{"formula": "AlMe2Cl adsorbed on Si(111), with one H on each top Si atom", "case": "coverage 0.87 per nm², intact", "xc": "HSE06-D3//r²SCAN+rVV10", "remark": "not checked against measurements", "adsorption energy referenced to ½ [Me2AlCl]2 [eV]": 0.10}
{"formula": "free-standing porous h-BN monolayer (one six-atom ring missing, 6 edge atoms capped with one H each) interacting with a single H2O molecule", "xc": "HSE06-D3(BJ) on r²SCAN+rVV10 geometries", "remark": "r2SCAN+rVV10 missed its lab check on the few such cases measured", "E_ads (physisorption, negative = bound) [eV]": -0.148}
{"formula": "AlMe3 adsorbed on GaN(0001), with OH on three in four of the top Ga atoms and H2O on the rest", "case": "coverage 0.95 × 10¹⁴ cm⁻², molecular state", "xc": "rev-vdW-DF2//r²SCAN+rVV10", "remark": "not checked against measurements; the slab has an unscreened polarization field; the surface is metastable, as it has a lower form; at best metastable, as a reacted form is lower in r2SCAN+rVV10", "adsorption energy referenced to half a gas-phase Al2Me6 dimer [eV]": -0.64}
{"formula": "AlMe2Cl adsorbed on amorphous Al2O3 with 7.2 OH per nm²", "case": "coverage 0.90 × 10¹⁴ cm⁻², molecular state", "xc": "HSE06-D3//r²SCAN+rVV10", "remark": "not checked against measurements; one small patch, and a learned potential made the glass; the surface is metastable, as it has a lower form; a bond of the surface opens", "adsorption energy referenced to ½ [Me2AlCl]2 [eV]": -1.62}
{"formula": "AlMe3 adsorbed on β-Si3N4(0001) with 6.0 NH2 and 6.0 NH per nm²", "case": "coverage 0.67 × 10¹⁴ cm⁻², molecular state", "xc": "HSE06-D3//r²SCAN+rVV10", "remark": "not checked against measurements", "adsorption energy referenced to half a gas-phase Al2Me6 dimer [eV]": -1.04}
{"formula": "AlMe2Cl adsorbed on diamond(111), with one H on each top C atom", "case": "coverage 1.14 × 10¹⁴ cm⁻², molecular state", "xc": "RPBE-D3//r²SCAN+rVV10", "remark": "not checked against measurements", "adsorption energy referenced to ½ [Me2AlCl]2 [eV]": 0.15}
{"formula": "BH3/α-cristobalite SiO2(101), surface groups: 2.4 OSiMe3 nm⁻² + 2.4 OH nm⁻²", "case": "coverage 0.61 × 10¹⁴ cm⁻², molecular state", "xc": "r²SCAN+rVV10", "remark": "not checked against measurements; distant slab atoms move, so it may depend on the cell's size; one of several forms of this termination; at best metastable, as a reacted form is lower in r2SCAN+rVV10", "binding energy relative to ½ B2H6 (negative = more stable than ½ B2H6) [eV]": 0.26}
{"formula": "AlMe2Cl adsorbed on amorphous HfO2 with 6.7 F per nm²", "case": "coverage 0.84 × 10¹⁴ cm⁻², molecular state", "xc": "RPBE-D3//r²SCAN+rVV10", "remark": "not checked against measurements; one small patch, and a learned potential made the glass; the surface is metastable, as it has a lower form", "adsorption energy referenced to ½ [Me2AlCl]2 [eV]": -1.04}